First-principles data

crystal & symmetry & method & rigidity modulus [GPa] & Young's modulus [GPa] \\
\hline
CmAu2Ge2 & P2_1/m & r²SCAN & 29 & 79 \\